With a collision-limit estimate on CCSD(T)//PBE0-D3(BJ), we obtain for the gas-phase reaction PdBr2 → PdBr + Br (remark: not checked against measurements; a ground state's spin is unsure) a log10 of an upper bound on the high-pressure rate constant in s⁻¹ at 200 °C of -5.2, a log10 of an upper bound on the high-pressure rate constant in s⁻¹ at 300 °C of -1.5 and a log10 of an upper bound on the high-pressure rate constant in s⁻¹ at 400 °C of 1.0.